Calculated properties

Compound & System & Method & Remark & Result \\
\hline
amorphous In-Ga oxide (In:Ga = 3:1) & O atom (bonded to 3 In and 1 Ga at 2.07 to 2.39 Å), defect-free, quenched sample 5 & r2SCAN & such values missed their lab check; a learned potential made the glass; the sign means little, as η is near 1 & quadrupole coupling C_Q of ¹⁷O 1.20 MHz; field-gradient asymmetry η 0.98 \\
clean Mo(110) & band of the bend of CH bonded to two C and two Mo (the 7th highest in wavenumber of 7 such; 3 modes per cell) at the reacting site before the step C5H5* + H* → CpH (earlier: CpH dissociates at a bond to H), cell covering 1.1 square nanometres & r2SCAN+rVV10 & such values missed their lab check in r2SCAN+rVV10 & harmonic wavenumber of the band's lowest mode 754 cm-1; harmonic wavenumber of the band's highest mode 790 cm-1 \\